CTa2 [P-3m1, #164], Ca in solid solution, rich limits set by the pure elements or spontaneous vacancies, ignoring other compounds by RPBE on r2SCAN geometries (remark: the same calculation in r2SCAN missed its lab check) → equilibrium activation energy of diffusion by Ta vacancies, from its most stable site (Ta-rich) 7.91 eV, equilibrium activation energy of diffusion by Ta vacancies, from its most stable site (C-rich) 6.92 eV
NTa [P-6m2, #187], Fe in solid solution, rich limits set by the pure elements or spontaneous vacancies, ignoring other compounds by optB86b-vdW on r2SCAN geometries (remark: the same calculation in r2SCAN missed its lab check) → equilibrium activation energy of diffusion by Ta vacancies, from its most stable site (Ta-rich) 6.44 eV, equilibrium activation energy of diffusion by Ta vacancies, from its most stable site (N-rich) 3.77 eV
Ta2N [P-31m], dissolved Ga, rich limits set by the pure elements or spontaneous vacancies, ignoring other compounds by RPBE on r2SCAN geometries (remark: the same calculation in r2SCAN missed its lab check) → equilibrium activation energy of diffusion by Ta vacancies, from its most stable site (Ta-rich) 5.26 eV, equilibrium activation energy of diffusion by Ta vacancies, from its most stable site (N-rich) 4.09 eV